DFT results

Compound, Symmetry, Case, Functional, Remark, Result, expt.
one Rh adatom on the clean monoclinic WO3(001) surface, -, adsorbed without reacting with the surface, HSE06+D3(BJ)//r2SCAN+rVV10, the same calculation in r2SCAN+rVV10 missed its lab check, binding energy relative to the free atom (positive = bound) 2.76 eV, -
orthorhombic perovskite PZO, #55, Mn_Zr, r2SCAN with HSE06 band edges, the carriers may be the host's own; a charge may not be stable; a further charge may be stable; this method missed its lab check, most positive stable charge state 3 e, -
Co (cobalt), #225, "(401) facet, unreconstructed (100) vicinal", LDA on rescaled PBEsol geometries, not checked against measurements, vacuum work function 4.8 eV, "Co (fcc, Fm-3m): work function 5 eV"
gas-phase dissociation Ta(NMe2)5⁺ → Ta(NMe2)4 + NMe2⁺ (rearranged), -, -, ωB97M-V//ωB97X-D3(BJ), not checked against measurements, dissociation energy D_0 2.33 eV, -
amorphous SiO2 on amorphous InGaZnO4 (model 2), -, Si atom (bonded to 3 O at 1.59 Å and 1 Cl at 2.12 Å; bonded to the added Cl; 1.8 Å into the amorphous SiO2 from the interface) at an O vacancy with added Cl (charge +1; 0.4 Å into the amorphous SiO2 from the interface) in a stack, HSE06 ΔSCF, atoms' shifts narrowly missed their lab check; one small model of the interface; includes a wider rearrangement of the stack; the frozen core made Si's shifts 12% too large in test molecules, Si 2p chemical shift from the average binding energy in the bulk-like region of the amorphous SiO2 in the absence of the defect 1.02 eV, -
the reaction Si2H6* → 2 SiH3* on Rh(111) precovered with 1.3 hfac per nm², -, "1.57 nm² cell, hfac: hexafluoroacetylacetonate", r2SCAN+rVV10//rev-vdW-DF2, "the same calculation in rev-vdW-DF2 missed its lab check on clean surfaces' barriers; it may split as it lands; the path may rise further; only an estimate, as no saddle converged; the slab's lower magnetic state isn't used; further bonds break past the saddle", Ea from the adsorbed reactant 0.04 eV, -
TiSi2 (titanium disilicide), #63, "Y_Ti, rich limits from the elemental reference phases or the onset of spontaneous vacancy formation, neglecting secondary compound phases", RPBE on r2SCAN geometries, not checked against measurements, heat of solution of bulk yttrium at the Ti-rich limit 0.88 eV; heat of solution of bulk yttrium at the Si-rich limit -0.49 eV, -
"HCl* → Cl* + H* elementary step on the (10-12) facet of NbSi2 (Si termination, 13.7 O/nm² precoverage)", -, simulation cell of 1.53 nm² in the surface plane, RPBE//rev-vdW-DF2, "the layer has a lower arrangement that the search missed; the surface itself rearranges; counts from the reactant's rearranged layer; the top may be too high, as its layer is in a higher form than the reactant's; may include a further rebuilding of the surface; a lower path, on which other bonds change too, may exist; any barrier to entering the layer is left out; no saddle, as the path falls straight to the products", E_max(proposed path) − E(gas-phase reactant) 0.19 eV, -
NbB2 (niobium diboride), #191, Li hopping between interstitial positions, r²SCAN, -, Bader charge on Li at the saddle point 0.74 e; magnetic moment of Li at the transition state 0 Bohr magnetons; transition-state relaxation volume 10.2 Å³; closest Li-B contact in the saddle-point configuration 1.88 Å; closest Li-Nb contact in the saddle-point configuration 2.00 Å, -
hexagonal lanthana, -, "N_O-Zr_La associate, charge +1, spin 1/2, on the O site with 6 La at a mean 2.73 Å, about C1 symmetry, nucleus: La with 6 O at 2.35 to 2.72 Å and 1 N at 2.76 Å, 2.76 Å from the atom with the most spin", HSE, this charge is never the stable one; the isotropic part lacks core polarization, ¹³⁹La Fermi contact hyperfine coupling -11.8 MHz; anisotropic ¹³⁹La hyperfine coupling constant b (A∥ = a + 2b) 1.74 MHz, -
argutite (germania), -, "N_O-N_O associate, charge +2, C1 symmetry, local vibrational mode: the only one found about its light atoms, mainly a stretch of N-N", r²SCAN, "its lab check passed, but had no case like this", ¹⁴N → ¹⁵N isotope shift of the harmonic frequency with both defect N atoms substituted -54.4 cm-1, -
zinc-blende GaP, F-43m, "Ag on Ga's site, net spin 1 μB at charge -1 and 0 μB at charge -2", HSE, such energies were too low in their lab check, "vertical photoluminescence energy for electron capture at charge -1 1.28 eV; optical ionization energy (vertical) for electron detrapping from charge -2 1.55 eV; photon energy of vertical emission on hole capture at charge -2, if radiative 0.70 eV; vertical photoionization energy for hole emission from charge state -1 0.98 eV", -
rhombohedral (R3m) InGaZnO4 in which 6.25% of the Zn is replaced by La ([La] = 7.7×10²⁰ cm⁻³), -, "host crystal with unmixed Ga and Zn layers at its undoped r2SCAN lattice constants, regularly spaced neutral dopants, without spin-orbit effects", r²SCAN, the same calculation in HSE06 missed its lab check, "Moss–Burstein shift from rigid-band filling of the pure host to the same electron concentration 1.005 eV; electron optical mass (pristine host, rigid-band model, same carrier concentration) 0.391 m₀; ħω_p (unscreened, undoped host in the RBA, equal electron density) 1.64 eV", -
O vacancy near the interface of HfO2/SiO2 on Si(001) (model 2), -, "second SiO2/HfO2 interface (3), 0.1 Å into the amorphous SiO2, mixed site with 1 Hf and 1 Si bonds", HISS, one site in one model; shallow levels aren't counted; a nearby site is lower; a lower state of another sort isn't counted; includes a wider rearrangement of the stack, thermodynamically stable charge state with the Fermi level at the Si valence band maximum 2 e; charge state of lowest formation energy at the Si conduction band minimum 0.00 e, -
amorphous In-Zn oxide (In:Zn = 5:1), -, "O atom (neighbours In at 2.12 Å (which has 5 O), In at 2.19 Å (4 O), In at 2.33 Å (5 O), Zn at 2.37 Å (4 O); 2.43 Å from the defect) at an O vacancy (charge +2; the missing O was bonded to 3 In; nearest metals In at 2.3 Å, In at 2.5 Å, In at 2.8 Å, In at 3.2 Å and In at 3.2 Å), 1 eV broadening, energy scale calibrated to ZnO's measured peak", r2SCAN with a full core hole, not checked against measurements; a learned potential made the glass, "σ_peak (O K-edge absorption, 1st of 2 peaks) 1.28 Mb; σ_abs at O K-edge peak 2 of 2 0.42 Mb", -
pristine monoclinic HfO2(001), -, "surface Hf atom (bonded to 4 O and 3 H, and to B of the adsorbate; 0.8 Å below the adsorbate-free surface's top heavy atom) beside reacted B2H6 (split into BH2 (on Hf and O) and BH4 (on Hf)), adsorbed at a surface density of 0.95 × 10¹⁴ per cm²", r2SCAN ΔSCF on r2SCAN+rVV10 geometries, "its lab check passed, but had no case like this; the surface is metastable, as it has a lower form; its calibration, in a metal, may not carry over; other products may be lower; less sure for a transition metal in a compound", "EB(Hf 4f7/2) (adsorbate-free surface E_vac = 0, calibrated to one experimental line) 21.97 eV", -